DFT results

Formula & Space group & Case & Method & Remark & Result \\
\hline
ordered Sc0.5Ga0.5N & R-3m & uniaxial [11-20] strain of +1.6% & GW (G₀W₀@HSE06) & - & calculated minimum vertical band gap 4.292 eV \\
KLaO4RbY & P2/m & - & DFT (LDA) & - & compression modulus 87 GPa \\
CsRbCaH4 & I4mm & +3% shear strain between [100] and [001] & DFT-PBEsol & - & lowest Γ-point phonon frequency excluding acoustic modes (imaginary reported as negative) 53.77 cm^-1; direction-averaged optical dielectric constant 3.270; static refractive index n(0) averaged over directions 1.808 \\
HgV3 & Pm-3n & - & HISS & - & calculated bandgap 0.0 eV \\
Ag2PbSe2 & P-3m1 & - & vdW-DF2 & - & me* 0.14 m_e \\
AlAsBi3Ga3 & Pm & at the lattice parameters of Ga3AlSb3As & r2SCAN+SOC & - & calculated bandgap 0.0 eV \\
AuPSr2 & Fm-3m & - & SOGGA11 & - & average volume per atom 28 Å³ per atom \\
L12 CrPd3 & - & - & SCAN+rVV10 & not the ground state & magnetic moment 0.8 μB per atom \\
AgAlS2 & R3m & - & SOGGA & - & ΔE relative to I-42d 16.92 meV atom⁻¹ \\
AsNiZn & P4/nmm & - & PBEsol+DMFT & - & long-time d-shell moment in the paramagnet (maximum over sites) 0.048 Bohr magnetons; largest instantaneous d-electron local moment 0.949 Bohr magnetons; quasiparticle mass enhancement 1.200 \\
TiMoS4 & R3m & -2.4% uniaxial strain along [1-100] & r2SCAN+D3(BJ) & - & density of electronic states g(E) within roughly 0.2 eV on either side of the Fermi level 0.226 states/eV per atom; strain energy per atom 5.813 meV atom⁻¹; σ (uniaxial, tension positive) -4.303 GPa \\
In5P3AsSb & Cm & - & DFT-r2SCAN & - & me* 0.04 m_e \\
InLiSe4Zn2 & I-42m & - & DFT-PBEsol & - & static dielectric constant κ 10 \\
HfOSn & P3m1 & - & vdW-DF3-opt2 & - & average volume per atom 20 Å³ per atom \\
AuBaBiSr & F-43m & - & DFT-r2SCAN & - & mh* (harmonic average over directions) 0.231 m_e \\
Se6TeZn7 & R3m & - & DFT-PBEsol & - & compression modulus 62 GPa \\
F6NbZn & P312 & biaxially strained by +1.6% in the (0001) plane & DFT-r2SCAN & - & lowest Γ-point phonon frequency excluding acoustic modes (imaginary reported as negative) 94.60 cm^-1 \\
LaLiTe2 & P3m1 & - & DD-r2SCANH & - & calculated minimum vertical band gap 3.049 eV \\
BiHf2NaO6 & R3 & uniaxial [11-20] strain of +1% & MACE-MPA-0 (machine-learned potential) & - & average volume per atom 14 Å³ per atom \\
ordered Al0.5InGa0.5O3 & P-6m2 & - & DFT-r2SCAN & - & E_form -2.3 eV per atom \\
In3SbSe2 & I4/mmm & - & DFT-HSE06 & - & second-order elastic constant C33 134.4 GPa; second-order elastic constant C44 20.20 GPa; Poisson's ratio (Hill) 0.302; speed of sound (longitudinal, polycrystalline) 3.636 km s⁻¹; S-wave velocity of the polycrystalline material 1.936 km s⁻¹; Debye temperature from elastic constants 217.1 K \\
AsGa4N2P & Pmm2 & - & DFT-PBEsol & - & lowest Γ-point phonon frequency excluding acoustic modes (imaginary reported as negative) 82.79 cm^-1 \\
In2SrF4 & I4/mmm & - & r2SCAN+rVV10 & - & E_form -2.9 eV per atom \\
ordered Mg0.5Hg0.5O & C2/c & - & OFR2 & - & me* 0.46 m_e \\